Simulation summary

the gas-phase dissociative electron attachment e⁻ + Ir(MeCp) → Ir + MeCp⁻ was studied in B2GP-PLYP-D3(BJ)//ωB97X-D3(BJ) (remark: not checked against measurements; includes a large, rough spin-orbit shift), where its thermochemical threshold at 0 K equals 1.39 eV.

Within DD-r2SCAN, the complex formed by a nitrogen substitutional on oxygen and a magnesium substitutional on hafnium in baddeleyite-type HfO₂ (lowest-energy configuration for each charge state) (remark: not checked against measurements) is found to have a transition level ε(2+/+) measured from the VBM of 2.44 eV, a dε(+2/+1)/dP, referenced to the VBM of -7 meV/GPa and a pressure derivative of the (+2/+1) level depth below the conduction-band minimum of 15 meV/GPa.

Within transition-state theory on optB88-vdW//r2SCAN+rVV10, tetrakis(dimethylamido)hafnium adsorbed on a full inhibitor layer of butylphosphonic acid (bound by BuPO3H2 + OH* → PC4H10O3* + H2O; 5.6 per nm²), less one molecule per cell, on Cu2O(100) with 5.6 bridging OH per nm² (a model of copper's native oxide) (1.43 nm² cell, gas at 10 Pa) (remark: not checked against measurements; the reference layer relaxed to a lower form; with estimated vibrations) is found to have a common logarithm of the fraction of sites occupied by the intact molecule at equilibrium at 250 °C, disregarding reactions of -6.4.

Diffusion of interstitial zinc in GaAs (path: the lowest for long-range travel, charge +2) was studied in HSE06, where its migration energy barrier equals 0.48 eV.